Relaxed structures from a DFT study of a single Ag adatom at an A step (with a square microfacet) of Ti(0001)

They can include metastable forms and reference structures, such as a clean host or a free molecule. Learned potentials proposed many of the starting structures, and made any amorphous part.

A clean slab (Ti108, net moment 5.4 μB), relaxed in r2SCAN+rVV10 with the first 54 atoms held:
108
Lattice="8.784 0 0 0 20.8064 0 0 0 25.3" pbc="T T F"
Ti 0 10.085 2
Ti 2.928 10.085 2
Ti 5.856 10.085 2
Ti 1.464 0.506 2.188
Ti 4.392 0.506 2.188
Ti 7.32 0.506 2.188
Ti 1.464 12.558 2.564
Ti 4.392 12.558 2.564
Ti 7.32 12.558 2.564
Ti 0 2.979 2.752
Ti 2.928 2.979 2.752
Ti 5.856 2.979 2.752
Ti 0 15.03 3.127
Ti 2.928 15.03 3.127
Ti 5.856 15.03 3.127
Ti 1.464 5.451 3.315
Ti 4.392 5.451 3.315
Ti 7.32 5.451 3.315
Ti 1.464 17.502 3.691
Ti 4.392 17.502 3.691
Ti 7.32 17.502 3.691
Ti 0 7.923 3.879
Ti 2.928 7.923 3.879
Ti 5.856 7.923 3.879
Ti 0 19.974 4.255
Ti 2.928 19.974 4.255
Ti 5.856 19.974 4.255
Ti 1.464 10.395 4.443
Ti 4.392 10.395 4.443
Ti 7.32 10.395 4.443
Ti 1.464 1.64 4.818
Ti 4.392 1.64 4.818
Ti 7.32 1.64 4.818
Ti 0 12.868 5.006
Ti 2.928 12.868 5.006
Ti 5.856 12.868 5.006
Ti 0 4.113 5.382
Ti 2.928 4.113 5.382
Ti 5.856 4.113 5.382
Ti 1.464 15.34 5.57
Ti 4.392 15.34 5.57
Ti 7.32 15.34 5.57
Ti 1.464 6.585 5.946
Ti 4.392 6.585 5.946
Ti 7.32 6.585 5.946
Ti 0 17.812 6.134
Ti 2.928 17.812 6.134
Ti 5.856 17.812 6.134
Ti 0 9.057 6.51
Ti 2.928 9.057 6.51
Ti 5.856 9.057 6.51
Ti 1.464 20.285 6.697
Ti 4.392 20.285 6.697
Ti 7.32 20.285 6.697
Ti 1.464 11.494 7.031
Ti 4.396 11.506 7.03
Ti 7.316 11.506 7.03
Ti 0 1.941 7.296
Ti 2.929 1.941 7.296
Ti 5.856 1.94 7.294
Ti 0.004 13.967 7.768
Ti 2.924 13.967 7.768
Ti 5.856 13.968 7.763
Ti 1.464 4.398 7.974
Ti 4.39 4.401 7.974
Ti 7.323 4.401 7.974
Ti 1.464 16.386 8.376
Ti 4.392 16.392 8.372
Ti 7.32 16.392 8.372
Ti 2.944 6.872 8.57
Ti 5.856 6.859 8.565
Ti 8.769 6.872 8.57
Ti 0.001 18.89 8.9
Ti 2.927 18.89 8.9
Ti 5.856 18.886 8.9
Ti 1.464 9.299 8.988
Ti 4.377 9.35 9.013
Ti 7.335 9.35 9.013
Ti 1.464 0.602 9.421
Ti 4.393 0.601 9.421
Ti 7.319 0.601 9.421
Ti 0.009 11.779 9.412
Ti 2.92 11.779 9.412
Ti 5.856 11.787 9.406
Ti -0.001 3.042 9.885
Ti 2.929 3.042 9.885
Ti 5.856 3.039 9.877
Ti 4.393 14.147 10.176
Ti 7.319 14.147 10.176
Ti 1.464 14.154 10.189
Ti 1.464 5.577 10.511
Ti 4.391 5.559 10.528
Ti 7.321 5.559 10.528
Ti 2.929 16.75 10.679
Ti 5.856 16.743 10.679
Ti 8.783 16.75 10.679
Ti 5.856 8.217 11.021
Ti 0.006 8.221 11.057
Ti 2.923 8.221 11.057
Ti 1.464 19.259 11.22
Ti 4.393 19.258 11.219
Ti 7.319 19.258 11.219
Ti 1.464 10.642 11.45
Ti 4.391 10.789 11.439
Ti 7.322 10.789 11.439
Ti -0.001 0.899 11.715
Ti 2.929 0.899 11.715
Ti 5.856 0.905 11.717

A clean slab (Ti108, net moment 5.1 μB), relaxed in PBEsol with the first 54 atoms held:
108
Lattice="8.7033 0 0 0 20.6152 0 0 0 25.0675" pbc="T T F"
Ti 0 9.993 1.982
Ti 2.901 9.993 1.982
Ti 5.802 9.993 1.982
Ti 1.451 0.502 2.168
Ti 4.352 0.502 2.168
Ti 7.253 0.502 2.168
Ti 1.451 12.442 2.54
Ti 4.352 12.442 2.54
Ti 7.253 12.442 2.54
Ti 0 2.951 2.726
Ti 2.901 2.951 2.726
Ti 5.802 2.951 2.726
Ti 0 14.892 3.099
Ti 2.901 14.892 3.099
Ti 5.802 14.892 3.099
Ti 1.451 5.401 3.285
Ti 4.352 5.401 3.285
Ti 7.253 5.401 3.285
Ti 1.451 17.341 3.657
Ti 4.352 17.341 3.657
Ti 7.253 17.341 3.657
Ti 0 7.85 3.843
Ti 2.901 7.85 3.843
Ti 5.802 7.85 3.843
Ti 0 19.791 4.216
Ti 2.901 19.791 4.216
Ti 5.802 19.791 4.216
Ti 1.451 10.3 4.402
Ti 4.352 10.3 4.402
Ti 7.253 10.3 4.402
Ti 1.451 1.625 4.774
Ti 4.352 1.625 4.774
Ti 7.253 1.625 4.774
Ti 0 12.749 4.96
Ti 2.901 12.749 4.96
Ti 5.802 12.749 4.96
Ti 0 4.075 5.333
Ti 2.901 4.075 5.333
Ti 5.802 4.075 5.333
Ti 1.451 15.199 5.519
Ti 4.352 15.199 5.519
Ti 7.253 15.199 5.519
Ti 1.451 6.524 5.891
Ti 4.352 6.524 5.891
Ti 7.253 6.524 5.891
Ti 0 17.648 6.077
Ti 2.901 17.648 6.077
Ti 5.802 17.648 6.077
Ti 0 8.974 6.45
Ti 2.901 8.974 6.45
Ti 5.802 8.974 6.45
Ti 1.451 20.098 6.636
Ti 4.352 20.098 6.636
Ti 7.253 20.098 6.636
Ti 1.451 11.408 6.954
Ti 4.352 11.408 6.954
Ti 7.253 11.408 6.954
Ti 0 1.976 7.183
Ti 2.901 1.976 7.183
Ti 5.802 1.976 7.183
Ti 0 13.84 7.675
Ti 2.901 13.84 7.675
Ti 5.802 13.84 7.675
Ti 1.451 4.368 7.863
Ti 4.352 4.368 7.863
Ti 7.253 4.368 7.863
Ti 1.451 16.246 8.235
Ti 4.352 16.246 8.235
Ti 7.253 16.246 8.235
Ti 0 6.817 8.458
Ti 2.901 6.817 8.458
Ti 5.802 6.817 8.458
Ti 0 18.699 8.778
Ti 2.901 18.699 8.778
Ti 5.802 18.699 8.778
Ti 1.451 9.235 8.873
Ti 4.352 9.235 8.873
Ti 7.253 9.235 8.873
Ti 1.451 0.626 9.235
Ti 4.352 0.626 9.235
Ti 7.253 0.626 9.235
Ti 0 11.681 9.337
Ti 2.901 11.681 9.337
Ti 5.802 11.681 9.337
Ti 0 3.036 9.778
Ti 2.901 3.036 9.778
Ti 5.802 3.036 9.778
Ti 1.451 14.073 10.036
Ti 4.352 14.073 10.036
Ti 7.253 14.073 10.036
Ti 1.451 5.526 10.368
Ti 4.352 5.526 10.368
Ti 7.253 5.526 10.368
Ti 0 16.586 10.496
Ti 2.901 16.586 10.496
Ti 5.802 16.586 10.496
Ti 0 8.195 10.887
Ti 2.901 8.195 10.887
Ti 5.802 8.195 10.887
Ti 1.451 19.17 11.046
Ti 4.352 19.17 11.046
Ti 7.253 19.17 11.046
Ti 1.451 10.604 11.298
Ti 4.352 10.604 11.298
Ti 7.253 10.604 11.298
Ti 0 0.87 11.49
Ti 2.901 0.87 11.49
Ti 5.802 0.87 11.49

A clean slab (Ti108, net moment 0.3 μB), relaxed in RPBE with the first 54 atoms held:
108
Lattice="8.9007 0 0 0 21.0829 0 0 0 25.6362" pbc="T T F"
Ti 0 10.219 2.027
Ti 2.967 10.219 2.027
Ti 5.934 10.219 2.027
Ti 1.484 0.513 2.217
Ti 4.451 0.513 2.217
Ti 7.418 0.513 2.217
Ti 1.484 12.725 2.598
Ti 4.451 12.725 2.598
Ti 7.418 12.725 2.598
Ti 0 3.018 2.788
Ti 2.967 3.018 2.788
Ti 5.934 3.018 2.788
Ti 0 15.23 3.169
Ti 2.967 15.23 3.169
Ti 5.934 15.23 3.169
Ti 1.484 5.523 3.359
Ti 4.451 5.523 3.359
Ti 7.418 5.523 3.359
Ti 1.484 17.735 3.74
Ti 4.451 17.735 3.74
Ti 7.418 17.735 3.74
Ti 0 8.028 3.931
Ti 2.967 8.028 3.931
Ti 5.934 8.028 3.931
Ti 0 20.24 4.311
Ti 2.967 20.24 4.311
Ti 5.934 20.24 4.311
Ti 1.484 10.534 4.502
Ti 4.451 10.534 4.502
Ti 7.418 10.534 4.502
Ti 1.484 1.662 4.882
Ti 4.451 1.662 4.882
Ti 7.418 1.662 4.882
Ti 0 13.039 5.073
Ti 2.967 13.039 5.073
Ti 5.934 13.039 5.073
Ti 0 4.167 5.454
Ti 2.967 4.167 5.454
Ti 5.934 4.167 5.454
Ti 1.484 15.544 5.644
Ti 4.451 15.544 5.644
Ti 7.418 15.544 5.644
Ti 1.484 6.673 6.025
Ti 4.451 6.673 6.025
Ti 7.418 6.673 6.025
Ti 0 18.049 6.215
Ti 2.967 18.049 6.215
Ti 5.934 18.049 6.215
Ti 0 9.178 6.596
Ti 2.967 9.178 6.596
Ti 5.934 9.178 6.596
Ti 1.484 20.554 6.786
Ti 4.451 20.554 6.786
Ti 7.418 20.554 6.786
Ti 1.484 11.665 7.119
Ti 4.451 11.665 7.119
Ti 7.418 11.665 7.119
Ti 0 2.005 7.354
Ti 2.967 2.005 7.354
Ti 5.934 2.005 7.354
Ti 0 14.152 7.843
Ti 2.967 14.152 7.843
Ti 5.934 14.152 7.843
Ti 1.484 4.462 8.045
Ti 4.451 4.462 8.045
Ti 7.418 4.462 8.045
Ti 1.484 16.618 8.44
Ti 4.451 16.618 8.44
Ti 7.418 16.618 8.44
Ti 0 6.974 8.66
Ti 2.967 6.974 8.66
Ti 5.934 6.974 8.66
Ti 0 19.149 9.001
Ti 2.967 19.149 9.001
Ti 5.934 19.149 9.001
Ti 1.484 9.45 9.085
Ti 4.451 9.45 9.085
Ti 7.418 9.45 9.085
Ti 1.484 0.643 9.467
Ti 4.451 0.643 9.467
Ti 7.418 0.643 9.467
Ti 0 11.943 9.56
Ti 2.967 11.943 9.56
Ti 5.934 11.943 9.56
Ti 0 3.103 9.995
Ti 2.967 3.103 9.995
Ti 5.934 3.103 9.995
Ti 1.484 14.378 10.252
Ti 4.451 14.378 10.252
Ti 7.418 14.378 10.252
Ti 1.484 5.646 10.604
Ti 4.451 5.646 10.604
Ti 7.418 5.646 10.604
Ti 0 16.981 10.752
Ti 2.967 16.981 10.752
Ti 5.934 16.981 10.752
Ti 0 8.364 11.146
Ti 2.967 8.364 11.146
Ti 5.934 8.364 11.146
Ti 1.484 19.609 11.334
Ti 4.451 19.609 11.334
Ti 7.418 19.609 11.334
Ti 1.484 10.819 11.568
Ti 4.451 10.819 11.568
Ti 7.418 10.819 11.568
Ti 0 0.876 11.776
Ti 2.967 0.876 11.776
Ti 5.934 0.876 11.776
